DFT results

* Mg<sub>2</sub>PbSr in P4/mmm, no. 123: PBEsol formation energy from the elements -0.12 eV/atom
* Ba<sub>3</sub>Nb<sub>2</sub>O<sub>9</sub>Sn in P4/mmm, no. 123: PBEsol formation energy from the elements -2.78 eV/atom
* AlInN<sub>3</sub>Sc in P3m1, no. 156: PBE formation energy from the elements -0.84 eV/atom
* Co<sub>4</sub>Ni<sub>5</sub>V in P4/mmm, no. 123: revPBE (remark: doubtful: it includes the strain energy of another functional's geometry) formation energy from the elements 0.10 eV/atom
* Pt3Ni5Si4 in P3m1: PBE (remark: doubtful: it includes the strain energy of another functional's geometry) formation energy from the elements -0.47 eV/atom
* AlLa<sub>2</sub>O<sub>6</sub>Sc in C2/m, no. 12: PBEsol (remark: doubtful: it includes the strain energy of another functional's geometry) formation energy from the elements -3.60 eV/atom
* PaN in P63mc: r²SCAN formation energy from the elements -1.28 eV/atom
* CoHoNi<sub>8</sub>Pb<sub>2</sub> in I4<sub>1</sub>/amd, no. 141: PBE formation energy from the elements 0.08 eV/atom
* CN<sub>2</sub>NbTi<sub>2</sub> in P3m1, no. 156: PBEsol formation energy from the elements -1.45 eV/atom
* Re2SSe3 in P3m1: PBE+D3(BJ) formation energy from the elements -0.17 eV/atom
* CaIn<sub>2</sub> in Fd-3m, no. 227: PBEsol formation energy from the elements -0.41 eV/atom
* ClF<sub>2</sub>NTi<sub>2</sub> in Pmmm, no. 47: AM05 (remark: doubtful: it includes the strain energy of another functional's geometry) formation energy from the elements -2.28 eV/atom
* HfN<sub>4</sub>Ti<sub>2</sub>Zr in Pmmm, no. 47: SCAN (remark: doubtful: it includes the strain energy of another functional's geometry) formation energy from the elements -1.93 eV/atom
* Ga<sub>2</sub>O<sub>4</sub>Pb in Cc, no. 9: PBEsol formation energy from the elements -1.73 eV/atom
* BaPb<sub>7</sub>S<sub>12</sub>Zn<sub>4</sub> in Pm, no. 6: PBEsol formation energy from the elements -0.77 eV/atom
* InGaS2 in P3m1: SCAN (remark: doubtful: it includes the strain energy of another functional's geometry) formation energy from the elements -0.71 eV/atom